DFT results

When monoclinic Pt₄Te₄SSe₃ in Cm is calculated with rVV10, the lowest optical phonon at the zone centre (negative if imaginary) is 80.29 cm⁻¹. We ran SevenNet-l3i5 (machine-learned potential) on hexagonal ZrNi₆P₄ in P6̄m2 and found that its lowest optical phonon at the zone centre (negative if imaginary) is 71.33 cm⁻¹. When Ca6Ge2O in Fm-3m (on the lattice of Ca6Sn2O) is calculated with SG4, the lowest optical phonon at the zone centre (negative if imaginary) is -69.71 cm⁻¹. We ran r2SCAN meta-GGA on monoclinic Ga₄NP₂As in Cm and found that its lowest optical phonon at the zone centre (negative if imaginary) is 78.28 cm⁻¹.